DFT results

1. Ag₂BeSiTe₄ in I-4, #82: DFT-PBEsol directionally averaged hole effective mass (harmonic mean) 0.205 mₑ, Voigt–Reuss–Hill shear modulus 20.96 GPa, isotropic Young's modulus in the Voigt–Reuss–Hill (VRH) scheme 55.64 GPa, elastic modulus C11 74.62 GPa, elastic modulus C12 44.70 GPa
2. CdBiS2Br in C2/m: DFT-PBEsol lowest zone-center optical phonon frequency (negative if imaginary) 37.11 1/cm, orientationally averaged electronic relative permittivity ε_r,∞ 9.090, direction-averaged n(0) 3.015
3. PdNi2Al in P4/mmm, -0.5% uniaxial strain along [001]: WC total magnetic moment per atom 0.11 μ_B/atom
4. In₄ScN₅ in I4/m, #87: DFT-HSE06 (remark: without LO-TO splitting) highest Γ-point phonon frequency 531 1/cm